DFT results

At the r2SCAN level, Nb2RhAu2 in Immm shows an electronic density of states near the Fermi level (within about 0.2 eV) of 0.671 states/eV per atom.
According to r2SCAN+SOC, the (10-10) surface of LuCuAl in P-62m (12.1 Å film) (remark: doubtful) has an electronic density of states near the Fermi level (within about 0.2 eV) of 0.544 states/eV per atom.